Simulation summary

## Zn₃Al (P6₃/mmc, No. 194)
PET-OMat-S (machine-learned potential) results
B0: 67 GPa

## Ir₅Si (Cmmm, No. 65)
DFT-r2SCAN results
B0: 343 GPa

## CaZrBi₂ (R3̄m, No. 166)
DFT-PBEsol results
B0: 54 GPa

## GeSiO4 (P2/c)
DFT-PBEsol results
B0: 273 GPa

## ordered Hg₀.₇₅Zn₀.₂₅Se₀.₇₅Te₀.₂₅ (Pm, No. 6)
PET-OMat-S (machine-learned potential) results
B0: 41 GPa

## ZnHf₄InC₂ (P6̄m2, No. 187)
DFT-PBEsol results
B0: 136 GPa

## AgZn₂AlO₄ (I4̄2m, No. 121)
PET-OMat-S (machine-learned potential) results
B0: 121 GPa

## Cu₃PSe₄ (P4̄3m, No. 215)
PET-OMAD-S (machine-learned potential) results
B0: 73 GPa

## K₂NaBr₃ (Immm, No. 71)
DFT-PBEsol results
B0: 17 GPa

## Cd₅ZnSe₄Te₂ (Cm, No. 8)
DFT-PBEsol results
B0: 49 GPa

## Y₂NBi (P4/nmm, No. 129)
DFT-PBEsol results
B0: 77 GPa

## SrCa₂MgO₄ (Cmmm, No. 65)
MACE-MPA-0 (machine-learned potential) results
B0: 101 GPa

## FrKBr₂ (R3̄m, No. 166)
PET-MAD-S 1.6 (machine-learned potential) results
B0: 12 GPa

## KB₂AsO₆ (R3̄, No. 148)
DFT-PBEsol results
B0: 71 GPa

## CsKGeCl₆ (F4̄3m, No. 216)
DFT-PBEsol results
B0: 13 GPa

## Zr₂CSb (P6₃/mmc, No. 194)
MACE-MPA-0 (machine-learned potential) results
B0: 157 GPa